{"compound": "A15 Mo3Sn", "space_group": "Pm-3n", "system": "Ti substituting for Sn, 1 in 8", "method": "r²SCAN+SOC", "density of states within about 0.4 eV of the Fermi level [states/eV per atom]": 0.562}